Simulation summary

In3Ga3Sb2As2P2 (Cm, monoclinic) by MS1 (remark: doubtful: it includes the strain energy of another functional's geometry) → mixing energy relative to In3Ga3Sb2P4 and In3Ga3Sb2As4 in the Cm structure -1.853 meV/atom